DFT results

HSE06 hybrid DFT run on Al3PSb2 in Imm2, under biaxial strain of +1.5% in the (001) plane finished: computed band gap = 1.47 eV
DFT-LDA run on 2H-TaS2, (0001) plane strained biaxially by +3%, remaining dimensions unchanged finished: computed band gap = 0.00 eV